compound, case, method, remark, leading-edge position of the O K-edge XAS at σ_abs = 0.25 Mb [eV], "E_centroid (O K-edge XAS, 528–548 eV) [eV]", O K-edge XAS peak position (1st of 2 peaks) [eV], absorption peak position E_peak at the O K edge (peak 2 of 2) [eV]
amorphous InGaZnO4 (cooled at 3 K/ps), "O atom (neighbours Zn at 2.06 Å (which has 4 O), In at 2.11 Å (6 O), In at 2.23 Å (6 O), In at 2.29 Å (6 O)), defect-free, quenched sample 8, 1 eV broadening, energy scale calibrated to ZnO's measured peak", r2SCAN with half a core hole, such values missed their lab check; a learned potential made the glass, 531.28, 538.21, 533.2, 538.7